Calculated properties

amorphous SiO2 film with Mo(110) top and bottom electrodes and 1.8 × 10¹⁴ cm⁻² of extra oxygen, Mo atom (bonded to 1 O at 2.16 Å and 8 Mo at 2.56 to 3.14 Å; in the electrode's outer plane) in a stack
functional: r²SCAN
remark: one small model of the interface; the stack has a lower, rebuilt form
Bader charge of Mo (ground state): 0.25 e